With DFT-PBEsol, we obtain for a Mo atom occupying an As lattice site (Mo_As) in Cu3AsS4 [#121] (1/4 substitution) a ΔE_sub of -1.0 eV. With SevenNet-0 (machine-learned potential), we obtain for a Te atom occupying a Sb lattice site (Te_Sb) in ordered InAs0.2Sb0.8 [#82] (1/12 substitution) a ΔE_sub of -0.4 eV. With r²SCAN+D3(BJ)-ATM, we obtain for an Al atom occupying a Ge lattice site (Al_Ge) in HgGeSb2 [#122] (1/10 substitution) a ΔE_sub of -0.4 eV. Calculations on a Ta atom occupying a Zr lattice site (Ta_Zr) (site 4 of 6) in Zr10IrSb5 [#5] (1/20 substitution) with r²SCAN+SOC (remark: doubtful: it includes the strain energy of another functional's geometry) yield a ΔE_sub of 1.4 eV. Calculations on a Pd atom occupying an Au lattice site (Pd_Au) in Sr2AuZn5 [#11] (1/4 substitution) with PET-MAD-S 1.6 (machine-learned potential) yield a ΔE_sub of 0.3 eV. With DFT-PBEsol, we obtain for a Ge atom occupying a Sb lattice site (Ge_Sb) in ordered In0.5Al0.5As0.75Sb0.25 [#156] (1/4 substitution) a ΔE_sub of 0.7 eV. Calculations on a S atom occupying a P lattice site (S_P) in chalcopyrite magnesium silicon diphosphide (1/20 substitution) with DFT-r2SCAN yield a ΔE_sub of 0.4 eV. Calculations on an Ir atom occupying a Co lattice site (Ir_Co) in ScCo [#221] (1/16 substitution) with PET-OMat-S (machine-learned potential) yield a ΔE_sub of -1.4 eV. With rVV10, we obtain for a Mo atom occupying a Si lattice site (Mo_Si) in orthorhombic silicon(IV) selenide [#72] (1/12 substitution) a ΔE_sub of 1.5 eV. With mBEEF, we obtain for an Al atom occupying a B lattice site (Al_B) (6-fold site) in IrB3 [#194] (1/54 substitution) (remark: doubtful: it includes the strain energy of another functional's geometry) a ΔE_sub of 2.4 eV. Calculations on a Ga atom occupying a Pt lattice site (Ga_Pt) (site 1 of 2) in Pt2Al [#62] (1/16 substitution) with MACE-MPA-0 (machine-learned potential) yield a ΔE_sub of 0.4 eV. With DFT-r2SCAN, we obtain for a Hf atom occupying a Po lattice site (Hf_Po) in Cs2PoI6 [#225] (1/4 substitution) a ΔE_sub of -4.0 eV. Calculations on a Se atom occupying a N lattice site (Se_N) in Hf3AlN [#63] (1/6 substitution) with r²SCAN+SOC (remark: doubtful: it includes the strain energy of another functional's geometry) yield a ΔE_sub of 3.2 eV. With MS2, we obtain for a Sb atom occupying a W lattice site (Sb_W) in WAlO4 [#65] (1/4 substitution) (remark: doubtful: it includes the strain energy of another functional's geometry) a ΔE_sub of 1.6 eV. With SevenNet-l3i5 (machine-learned potential), we obtain for a Zr atom occupying a Nb lattice site (Zr_Nb) in LiNbTe2 [#194] (1/8 substitution) a ΔE_sub of -1.2 eV. Calculations on a Te atom occupying an As lattice site (Te_As) (site 1 of 2) in ordered LaAs0.8Sb0.2 [#71] (1/12 substitution) with r²SCAN+SOC (remark: doubtful: it includes the strain energy of another functional's geometry) yield a ΔE_sub of -0.6 eV. With DFT-HSE06, we obtain for an As atom occupying a Ti lattice site (As_Ti) in geikielite (magnesium titanium trioxide) (1/8 substitution) (remark: doubtful: it includes the strain energy of another functional's geometry) a ΔE_sub of 7.6 eV. Calculations on a Hf atom occupying a Nb lattice site (Hf_Nb) in β-W-type Nb3In (1/24 substitution) with BLYP (remark: doubtful: it includes the strain energy of another functional's geometry) yield a ΔE_sub of -0.2 eV. With DFT-PBEsol, we obtain for a Ga atom occupying a Si lattice site (Ga_Si) (site 3 of 3) in Y2Ir3Si5 [#15] (1/20 substitution) a ΔE_sub of 0.7 eV. Calculations on a Lu atom occupying a Ca lattice site (Lu_Ca) (site 2 of 2) in two-layer pseudowollastonite (monocalcium silicate) [#15] (1/6 substitution) with DFT (LDA) (remark: doubtful: it includes the strain energy of another functional's geometry) yield a ΔE_sub of 1.7 eV. With DFT-HSE06, we obtain for an Al atom occupying a Si lattice site (Al_Si) in Mg2Pd3Si [#166] (1/4 substitution) a ΔE_sub of 0.1 eV. With AM05, we obtain for Cr substituting for Ga in L12 Fe3Ga [Pm-3m] (1 in 8) (remark: doubtful: it includes the strain energy of another functional's geometry) a ΔE_sub of 1.2 eV. Calculations on a Hg atom occupying a Zn lattice site (Hg_Zn) in Ba2ZnAl2 [#12] (1/7 substitution) with DFT-HSE06 yield a ΔE_sub of -0.4 eV. Calculations on Cl substituting for O (next to 1 Cd, 2 Mg and 1 Sn) in Mg3CdSn2O8 [Imm2] (1 in 16) with DFT-HSE06 (remark: doubtful: it includes the strain energy of another functional's geometry) yield a ΔE_sub of 3.4 eV. Calculations on a Pb atom occupying an Al lattice site (Pb_Al) in G-phase MnAl12 (1/24 substitution) with r²SCAN+rVV10 yield a ΔE_sub of 1.6 eV. Calculations on Pt substituting for Co (next to 7 Si) in Ru3Co5Si8 [R3] (1 in 10) with PET-OMat-S (machine-learned potential) yield a ΔE_sub of 0.2 eV. With DFT-HSE06, we obtain for a Nb atom occupying a Hf lattice site (Nb_Hf) (site 2 of 3) in Hf6C5 [#166] (1/18 substitution) (remark: doubtful: it includes the strain energy of another functional's geometry) a ΔE_sub of 0.7 eV. With r²SCAN+SOC, we obtain for an Al atom occupying a Si lattice site (Al_Si) (site 2 of 3) in Ca2Ir3PtSi4 [#21] (1/12 substitution) (remark: doubtful: it includes the strain energy of another functional's geometry) a ΔE_sub of -0.1 eV. Calculations on a W atom occupying a Ti lattice site (W_Ti) in TiV2 [#227] (1/8 substitution) with DFT-r2SCAN yield a ΔE_sub of -0.7 eV. With DFT-PBEsol, we obtain for a Co atom occupying a Rh lattice site (Co_Rh) in IrRh3 [#221] (1/24 substitution) a ΔE_sub of 0.2 eV. Calculations on a F atom occupying a H lattice site (F_H) in CeIrAlH2 [#194] (1/12 substitution) with DFT-HSE06 (remark: doubtful: the cells may be in different spin or electronic states, so their differences needn't come from the stated change) yield a ΔE_sub of -7.7 eV. With DFT-PBEsol, we obtain for a Pt atom occupying a Pd lattice site (Pt_Pd) in Pd2Cu13 [#2] (1/4 substitution) a ΔE_sub of -0.1 eV.